r2SCAN meta-GGA run on Cd2ZnS2Se (Cm), neutral vacant Se site (site 2 of 2), 24 atoms per supercell, pure elements as reference finished: ΔEf = 2.6 eV
HSE06 hybrid DFT run on intermetallic Mg2Pd3Cu3 (Pmmm), neutral Mg on the Cu site (next to 4 Cu, 4 Mg and 4 Pd), 32 atoms per supercell, pure elements as reference (remark: doubtful: it includes the strain energy of another functional's geometry) finished: ΔEf = -0.1 eV
HSE06 hybrid DFT run on Ti2NAs (P6_3/mmc), neutral vacant Ti site, 32 atoms per supercell, pure elements as reference (remark: doubtful: it includes the strain energy of another functional's geometry) finished: ΔEf = 3.6 eV
HSE06 hybrid DFT run on In7AlAs5Sb3 (Pm), neutral vacant In site (site 7 of 7), 32 atoms per supercell, pure elements as reference (remark: doubtful: it includes the strain energy of another functional's geometry) finished: ΔEf = 3.0 eV
r2SCAN meta-GGA run on PdAu2Al6 (C2/m), neutral Au vacancy, 45-atom cell, from the pure elements finished: ΔEf = 2.9 eV
HSE06 hybrid DFT run on intermetallic AgAl (I4mm), neutral vacant Ag site (site 4 of 4), Al-rich limit, 24-atom supercell (remark: doubtful: it includes the strain energy of another functional's geometry) finished: ΔEf = 0.6 eV
HSE06 hybrid DFT run on mercury manganese fluoride HgMnF6 (R-3), neutral H interstitial defect, 32 atoms per supercell, pure elements as reference (remark: doubtful: it includes the strain energy of another functional's geometry) finished: ΔEf = -1.3 eV
r2SCAN meta-GGA run on tantalum titanium carbide Ta5Ti3C8 (C222), neutral vacant C site (site 3 of 3), 32 atoms per supercell, pure elements as reference finished: ΔEf = 0.9 eV
PET-OMat-S (machine-learned potential) run on intermetallic Mn3FeNi12 (Cmmm), neutral vacant Ni site (site 3 of 5), 32 atoms per supercell, pure elements as reference finished: ΔEf = 1.8 eV
r2SCAN meta-GGA run on calcium iridium nickel phosphide Ca2Ir4NiP3 (P-4m2), neutral vacant Ca site, 30 atoms per supercell, pure elements as reference finished: ΔEf = 3.6 eV
DFT-LDA run on intermetallic Sc3HfPt12 (P4/mmm), neutral vacant Pt site (site 1 of 5), 32 atoms per supercell, pure elements as reference (remark: doubtful: it includes the strain energy of another functional's geometry) finished: ΔEf = 3.0 eV
DFT (PBEsol) run on MgZrTiO5 (Cm), neutral Ti-on-Zr antisite (site 1 of 2), 48-atom cell, from the pure elements finished: ΔEf = 0.7 eV
r2SCAN+rVV10 run on strontium nickel platinum oxide Sr3NiPtO6 (R-3c), neutral Pt self-interstitial, 44 atoms per supercell, pure elements as reference (remark: doubtful: it includes the strain energy of another functional's geometry) finished: ΔEf = 3.3 eV
HSE06 hybrid DFT run on titanium vanadium oxide TiVO3 (R32), neutral vacant vanadium site, 40 atoms per supercell, pure elements as reference (remark: not the ground state; doubtful: it includes the strain energy of another functional's geometry) finished: ΔEf = 2.8 eV
r2SCAN meta-GGA run on Ti4Si2CN (P-3m1), neutral vacant N site, 32 atoms per supercell, pure elements as reference (remark: doubtful) finished: ΔEf = 4.5 eV
PET-OMAD-S (machine-learned potential) run on intermetallic Mo2NiAl9 (P1), neutral vacant Al site (site 4 of 5), 36 atoms per supercell, pure elements as reference finished: ΔEf = 1.7 eV
DFT (PBEsol) run on In7P5Sb2 (P1), neutral P-on-Sb antisite (site 1 of 2), 28-atom cell, from the pure elements finished: ΔEf = -0.3 eV
r2SCAN meta-GGA run on In6NPAs4 (C2), neutral vacant As site (site 2 of 4), 36 atoms per supercell, pure elements as reference finished: ΔEf = 2.6 eV
DFT-LDA run on ZrRu2Sn (Fm-3m), neutral Sn vacancy, 32-atom cell, from the pure elements (remark: doubtful: it includes the strain energy of another functional's geometry) finished: ΔEf = 5.8 eV
SG4 run on V12MnAl3 (Pmmm), neutral V vacancy (site 2 of 5), 32-atom cell, from the pure elements (remark: doubtful: it includes the strain energy of another functional's geometry) finished: ΔEf = 2.4 eV
PET-OMat-S (machine-learned potential) run on Sc3PtGa5 (P-62m), neutral Ga-on-Sc antisite, 27-atom cell, from the pure elements finished: ΔEf = 2.1 eV
DFT (PBEsol) run on intermetallic WMoIrRh (Pmmm), neutral vacant Ir site, 32 atoms per supercell, pure elements as reference finished: ΔEf = 4.1 eV
HSE06 hybrid DFT run on yttrium scandium indium nitride YSc6InN8 (R3m), neutral vacant N site (site 6 of 8), 48 atoms per supercell, pure elements as reference (remark: doubtful: it includes the strain energy of another functional's geometry) finished: ΔEf = 2.2 eV
DFT (PBEsol) run on Sc3Sb2S (P-3m1), neutral vacant S site, 24 atoms per supercell, pure elements as reference finished: ΔEf = 4.6 eV